formula; space group; case; experiment; functional; remark; result
rhombohedral Ni2CoIrSc4; R-3m, no. 166; -; -; BEEF-vdW; -; DOS within ~0.4 eV of EF 0.633 states/eV per atom
orthorhombic MgCaSe2; Amm2, no. 38; -; -; MS1; doubtful: the cell and its end members may not have kept one structure; MgSe–CaSe mixing energy (P63mc endmembers as reference) 58.34 meV atom⁻¹
trigonal BiSnAu; P3m1, no. 156; (11-20) surface, 4.2 Å slab; -; hybrid DFT (HSE06); -; DOS within ~0.2 eV of EF 0.528 states/eV per atom
cubic Tl3Ca; Pm-3m, no. 221; (311) surface, 5.7 Å slab; bulk Tl3Ca (Pm-3m): band gap = 0 eV (a metal, no gap); hybrid DFT (HSE06); -; theoretical Eg 0.00 eV
monoclinic ordered In0.8Al0.2P0.4Sb0.6; Cm, no. 8; -; -; hybrid DFT (HSE06); -; theoretical Eg 0.53 eV
tetragonal Zn5ScMg4; P4/mmm, no. 123; (110) surface, 6.9 Å slab; -; AM05; doubtful: the cells may differ in a second way, such as a distortion that only some of them made, so their differences needn't come from the stated change; DOS within ~0.2 eV of EF 0.567 states/eV per atom
tetragonal Ru2VNb; P4/mmm, no. 123; -; -; MS-B86bl; doubtful: it includes the strain energy of another functional's geometry; formation energy from the elements -0.31 eV atom⁻¹
tetragonal PtCoFe2; I-4m2, no. 119; (100) surface, 3.6 Å slab; -; DFT (r2SCAN); -; work function 4.21 eV